Computed values

Crystal  Space group  Case  Method  Remark  Result
Ru  P63/mmc  free-standing 1.07 nm thick (0001) film, 5 atomic layers  PBEsol on rescaled r2SCAN geometries  not checked against measurements  excess energy over the bulk crystal (0 K) 0.479 eV/atom; excess energy per nominal surface area (0 K) 3.05 J/m²
Mo(111) with an adlayer of N atoms  -  lateral cell area: 1.2 nm²  RPBE//rev-vdW-DF2  the surface itself rearranges  mean formation energy per adsorbate (20.8 per nm², against N2(g)) -0.26 eV
clean Si(001)-2×1  -  reaction C2H4(g) → C2H4* (addition to dangling bonds; one C atom bonds to each site) at the two atoms of one dimer (bare Ge and bare Ge), 2.36 nm² cell  r2SCAN+rVV10  -  C-Ge distance at the transition state (a bond that the reaction forms, shorter of two) 2.16 Å; C-Ge distance at the transition state (a bond that the reaction forms, longer of two) 2.79 Å; lower bound on the transition state's imaginary frequency 151 cm-1
SiC  P63mc  4H polytype, in uniaxial strain normal to (11-20), lateral lattice held  HSE06 on r2SCAN geometries  not checked against measurements  ideal strength in uniaxial strain (estimated at r2SCAN's peak strain) 62.1 GPa
monoclinic HfO2  P21/c  W on Hf's site, charge 0, spin 1, about C1 symmetry, nucleus: Hf with 7 O at 2.05 to 2.24 Å, 3.42 Å from the atom with the most spin  DD-PBE0 on HSE06 geometries  -  net spin on the atom (in its Voronoi cell) 0.004 electrons
fcc Ir  Fm-3m  Be on Ir's site  PBEsol  this method missed its lab check  relaxation volume -3.6 Å³; slope of the formation energy with tensile biaxial strain in the (111) plane 131 meV/%; slope of the formation energy with tensile strain under uniaxial stress along [100] 38 meV/%
gaseous MoOCl⁻  -  triplet, anion of: chlorooxomolybdenum  PBE0-D3(BJ)//ωB97X-D3(BJ)  a ground state's spin is unsure  electronic energy of the quintet relative to the triplet -0.09 eV
polar orthorhombic (Pca21) Hf0.5Zr0.5O2 with Mg on 9.38% of the cation sites and compensating vacancies on 4.69% of the O sites  -  stress-free, one quasi-random Zr15Hf14Mg3O61 cell  r2SCAN+rVV10  not checked against measurements  mean optical permittivity 4.69
gas-phase dissociation HfMeF2⁺ → HfF2⁺ + CH3  -  -  ωB97M-V//ωB97X-D3(BJ)  not checked against measurements  dissociation energy at 0 K 3.46 eV
glassy InGaZnO4  -  O atom (bonded to 1 In, 1 Ga and 2 Zn; 2.77 Å from the defect) at an O vacancy holding one H (charge +1; as H on metal; the missing O was bonded to 1 In, 1 Ga and 2 Zn; nearest metals Ga at 1.9 Å, Zn at 2.3 Å, Zn at 2.4 Å, In at 2.5 Å and Zn at 3.2 Å)  HSE06 on r2SCAN geometries  such values missed their lab check; a learned potential made the glass  quadrupole coupling C_Q of ¹⁷O 1.59 MHz
amorphous Al2O3 with 7.2 OH per nm²  -  reaction C5H7O2* + H2 → Hacac + H* at a full inhibitor layer of acetylacetone (enol) (bound by Hacac + OH* → C5H7O2* + H2O; 3.6 per nm²), 1.11 nm² cell, gas at 10 Pa  transition-state theory on ωB97M-V//r2SCAN+rVV10  r2SCAN+rVV10 missed its lab check on layers' densities and losses; one patch of a glass that a learned potential made; the loss may only thin the layer; the slab has a lower form  log10 of the net rate per site in s⁻¹, ignoring competing reactions (150 °C) -18.7; log10 of the net rate per site in s⁻¹, ignoring competing reactions (250 °C) -14.3; log10 of the net rate per site in s⁻¹, ignoring competing reactions (350 °C) -11.6; log10 of the net rate per site in s⁻¹, ignoring competing reactions (450 °C) -9.6
gaseous RhCp(NH3)  -  name: ammine(cyclopentadienyl)rhodium  r2SCAN-D4//ωB97X-D3(BJ)  not checked against measurements  vertical ionization energy 5.94 eV; adiabatic ionization energy 5.69 eV